DFT results

InGaZnO4 in a low-density amorphous state at 5.53 g/cm³, O atom (bonded to 3 Ga at 1.88 to 1.93 Å), undefected host, quenched structure no. 7; DFT-r2SCAN (remark: such values missed their lab check; a learned potential made the glass); ¹⁷O QCC (C_Q) 5.12 MHz; electric field gradient asymmetry parameter 0.60